formula  symmetry  case  experimental value  functional  remark  result
monoclinic Pb3Sn2HgTe6  Pm, monoclinic  substitutional aluminum on the lead site (site 2 of 3), 1 in every 6 substituted  -  r2SCAN  -  lattice constant a 7.771 Å; lattice constant b 4.496 Å; lattice constant c 11.11 Å; mean distance from the doped site to its 6 nearest neighbours 2.890 Å; change in volume per atom -3.010 %
CaPb4Te5  I4/m  -  -  HSE06  -  lattice constant a 10.28 Å; lattice constant c 6.491 Å; density 7.302 g/cm³; mean distance to the nearest neighbour 3.228 Å; mean distance from Te to its 6 nearest neighbours 3.248 Å
Ga2SeS  -  sheet  -  HISS  -  ionization energy 6.8 eV
monoclinic Ga6PAs5  Cm, monoclinic  (010) face, 6.0 Å thick film  -  HSE06@PBE  -  ionization energy 5.5 eV
monoclinic ScCoTiSi2  C2/m, monoclinic  (010) face, 5.8 Å thick film  -  r2SCAN+rVV10  -  density of states within about 0.2 eV of the Fermi level 0.900 states/eV per atom
Sc3AlO6  R-3  -  -  HSE06  -  lattice constant a 8.667 Å; lattice constant c 10.10 Å
MgCd3HgTe5  R3m  Bi substituting for Te (next to 3 Cd and 1 Mg), 1 in 20  -  SCAN+rVV10  doubtful: the moment doesn't fit the electron count, so bands are partly filled on this k-mesh  net spin moment of the cell 0.557 μB; largest spin moment on one atom 0.096 μB
tetragonal Sr5Cu2O8  I4/mmm, tetragonal  neutral vacant strontium site (site 2 of 2), 45-atom supercell  -  HSE06  -  calculated widest gap near the Fermi level 1.278 eV; calculated gap between filled and empty levels 0.411 eV; net spin moment of the cell 2 μB; largest spin moment on one atom 0.370 μB
monoclinic ordered MoS0.5Se0.5Te  Pm, monoclinic  neutral sulfur-on-molybdenum antisite (next to 1 S, 1 Se and 4 Te), 36-atom supercell  -  DSH  doubtful  calculated widest gap near the Fermi level 0.366 eV
Rh2O3(II)-type Fe2O3  -  -  Fe2O3 (hematite, R-3c): band gap = 2.2 eV; Fe2O3 (α, R-3c): ordered moment = 4.9 μB (for Fe)  r2SCANh  -  calculated widest gap near the Fermi level 1.700 eV; calculated gap between filled and empty levels 1.700 eV; largest spin moment on one atom 4.148 μB
AuSn2Sb  R3m  -  -  MACE-MPA-0 (machine-learned potential)  -  formation energy 0.0 eV/atom
chalcopyrite AgInS2  I-42d, tetragonal  substitutional vanadium on the indium site, 1 in every 10 substituted  -  r2SCAN+rVV10  -  substitution energy -0.5 eV